Calculated properties

Ba₂CuO₅Y (Cmcm, No. 63) by r2SCAN meta-GGA => volume 16 Å³/atom
TiTaOs2 (Pmma) by DFT (PBE) => energy of formation -0.5 eV/atom